Calculated properties

At the HSE06 on r2SCAN+rVV10 geometries level, Sb2Te3 in R-3m (tetradymite structure, in tension along [2-1-10], other stresses relaxed) (remark: past the first instability in r2SCAN+rVV10; on a coarse k-mesh that may miss the band edges) shows a band gap (at r2SCAN+rVV10's highest stress) of 0.00 eV.

At the DFT (PBEsol) level, the Σ99 (771)[1-10] symmetric tilt grain boundary in rock-salt MgO (remark: from thin grains and few k-points, so it can be tenths of an eV off; a lower structure may exist; may depend on the cell's size) shows a calculated band gap of 3.69 eV.

According to DFT (r2SCAN), GaSb in F-43m (in tension along [221], other stresses relaxed) (remark: on a k-mesh that may miss the band edges) has a calculated band gap (at 12.5% tensile strain) of 0.00 eV, a calculated band gap (at 15% tensile strain) of 0.00 eV, a calculated band gap (at 17.5% tensile strain) of 0.00 eV, a calculated band gap (at 20% tensile strain) of 0.00 eV, a calculated band gap (at 21.2% tensile strain) of 0.00 eV and a calculated band gap (at 22.5% tensile strain) of 0.00 eV.

According to DFT (r2SCAN), (11-21) cleavage of Si3N4 in P6_3/m (β-Si3N4-type structure, cut between atomic planes 0.52 Å apart, with Si outermost on both sides) (remark: on a k-mesh that may miss the band edges) has a calculated band gap (at a rigid opening of 1.05 Å) of 1.04 eV, a calculated band gap (at a rigid opening of 1.4 Å) of 0.14 eV, a calculated band gap (at a rigid opening of 1.9 Å) of 0.43 eV, a calculated band gap (at a rigid opening of 2.6 Å) of 0.13 eV and a calculated band gap (at a rigid opening of 3.6 Å) of 0.23 eV.